- anatase TiO2 (I41/amd), Fe on Ti's site, charge -1, spin 5/2, about D2d symmetry, nucleus: Ti with 6 O at 1.87 to 1.99 Å, 3.75 Å from the atom with the most spin, mean of 4 alike: HSE06 hybrid DFT (remark: not checked against measurements) nuclear quadrupole coupling constant CQ of ⁴⁷Ti -12.7 MHz, electric field gradient asymmetry parameter 0.46